Simulation summary

With PET-OMAD-S (machine-learned potential), we obtain for Ge_C in aluminium tetraoxycarbide (Cmc21) (1 in 6) a substitution energy of 2.41 eV. Calculations on C_S (site 2 of 2) in Y6SbP2S3 (P-1) (1 in 9) with r2SCAN yield a substitution energy of 3.67 eV. With r2SCAN+SOC, we obtain for Hg_Au (site 1 of 2) in AgAu3La2 (Fmmm) (1 in 18) (remark: doubtful: it includes the strain energy of another functional's geometry) a substitution energy of 0.31 eV. With MACE-MPA-0 (machine-learned potential), we obtain for Ti substituting for Sr in rock-salt SrO (Fm-3m) (1 in 16) a substitution energy of 1.68 eV. Calculations on Sb_Mg in dimagnesium tricarbide (C2/m) (1 in 24) with LAK (remark: doubtful: it includes the strain energy of another functional's geometry) yield a substitution energy of 5.10 eV. Calculations on Cd_Ag (next to 7 Ag, 2 Au and 2 Ga) in GaAg7Au3 (P3) (1 in 21) with r2SCAN yield a substitution energy of -0.12 eV. Calculations on Fe_Ru (7-fold site) in Co4Ru3Ge2Si2 (P3m1) (1 in 9) with r2SCAN yield a substitution energy of -0.03 eV. With MACE-MPA-0 (machine-learned potential), we obtain for Si_As in ordered In0.75Al0.25As0.25Sb0.75 (P3m1) (1 in 4) a substitution energy of 1.23 eV. With PBEsol, we obtain for Ta_Y in RuY3Mg7 (P63/mmc) (1 in 12) a substitution energy of 1.94 eV. With optPBE-vdW, we obtain for Fe_Si in CdI2-type silicon(IV) sulfide (1 in 9) a substitution energy of 0.54 eV. Calculations on Sc_Ir (13-fold site) in Ir3Si (I4/mcm) (1 in 24) with r2SCAN yield a substitution energy of -1.34 eV. Calculations on Zn substituting for Cu in TbCu4In (F-43m) (1 in 16) with PBEsol (remark: doubtful) yield a substitution energy of 0.10 eV. With optB88-vdW, we obtain for Bi_Se (next to 3 Ta) in TaHfS2Se2 (Cm) (1 in 12) (remark: doubtful: it includes the strain energy of another functional's geometry) a substitution energy of 2.19 eV. With r2SCAN-L, we obtain for Nb_Zr in Zr3O (P6322) (1 in 18) (remark: doubtful: it includes the strain energy of another functional's geometry) a substitution energy of 0.74 eV. Calculations on Cu_Co in AlFeCo2 (Fm-3m) (1 in 16) with BEEF-vdW (remark: doubtful: it includes the strain energy of another functional's geometry) yield a substitution energy of 0.88 eV. With SevenNet-0 (machine-learned potential), we obtain for Al substituting for Zn in VZn3Ga3 (R-3m) (1 in 12) a substitution energy of -0.12 eV. Calculations on W_Ta in TaLiNa2S4 (P-42m) (1 in 4) with r2SCAN yield a substitution energy of 2.63 eV. Calculations on Ti_Hf in NiNbHfGe2 (C2/m) (1 in 6) with r2SCAN+SOC (remark: doubtful: it includes the strain energy of another functional's geometry) yield a substitution energy of 0.25 eV. With MS1, we obtain for Cl_O in lanthanum titanium trioxide (R-3c) (1 in 18) (remark: doubtful: it includes the strain energy of another functional's geometry) a substitution energy of 4.66 eV. With r2SCAN+D3(BJ), we obtain for C_Si in zinc orthosilicate-II (1 in 8) a substitution energy of 6.11 eV. Calculations on K_Cs in cesium octafluororhenate(VII) (P4/nmm) (1 in 4) with r2SCAN+SOC yield a substitution energy of 0.36 eV. With LAK, we obtain for Co_V in D022 vanadium trialuminide (1 in 9) (remark: doubtful: it includes the strain energy of another functional's geometry) a substitution energy of 1.42 eV. Calculations on Cr_Nb (site 1 of 2) in niobium trisulphide-I (P-1) (1 in 8) with r2SCAN+rVV10 yield a substitution energy of 1.63 eV. With PBEsol, we obtain for W_Hf in AlFe4Hf (F-43m) (1 in 4) a substitution energy of 1.39 eV. With PET-OMAD-S (machine-learned potential), we obtain for Mo_W in Rh3W (P63/mmc) (1 in 6) a substitution energy of 0.13 eV. Calculations on a vanadium dopant on a Ta site in IrTaSi (Pnma) (1 in 8) with r2SCAN+SOC (remark: doubtful: it includes the strain energy of another functional's geometry) yield a substitution energy of 0.55 eV. Calculations on S_C in rocksalt niobium(IV) carbide (1 in 27) with MS-B86bl (remark: doubtful: it includes the strain energy of another functional's geometry) yield a substitution energy of 0.83 eV. With HSE06, we obtain for Ta substituting for Zr (8-fold site) in Zr4MnRh3 (P4/mmm) (1 in 16) a substitution energy of 1.26 eV. With SevenNet-l3i5 (machine-learned potential), we obtain for Cl_F (3-fold site) in β2-ThNa2F6 (1 in 18) a substitution energy of 2.40 eV. With GAM, we obtain for Mg_Pt in L12 PtFe3 (Pm-3m) (1 in 8) (remark: doubtful: it includes the strain energy of another functional's geometry) a substitution energy of 1.58 eV. Calculations on O_N in Zr4BN2 (Cmcm) (1 in 12) with SevenNet-0 (machine-learned potential) yield a substitution energy of -1.39 eV. Calculations on Ca_Y in CuRuY (C2/m) (1 in 12) with r2SCAN yield a substitution energy of 0.66 eV.